First-principles data

HSE06 ΔSCF on r2SCAN geometries run on bixbyite In2O3, In vacancy neighboring Sn replacing In, charge -2, on the In site with 6 O at 2.18 Å and the In site with 6 O at 2.13 to 2.23 Å, atom: O with 3 In at 2.04 to 2.12 Å, 2.5 Å from the defect (remark: such values missed their lab check) finished: core-level O 1s binding-energy shift (relative to the perfect crystal) = -1.55 eV
HSE06 ΔSCF on r2SCAN geometries run on monoclinic HfO2, S replacing O, charge 0, on the O site with 3 Hf at 2.04 to 2.14 Å, atom: O with 3 Hf at 2.03 to 2.25 Å, 2.8 Å from the defect (remark: such values missed their lab check) finished: core-level O 1s binding-energy shift (relative to the same site in the perfect crystal) = -0.30 eV, core-level O 1s binding-energy shift (relative to the mean over O's sites in the perfect crystal) = -0.56 eV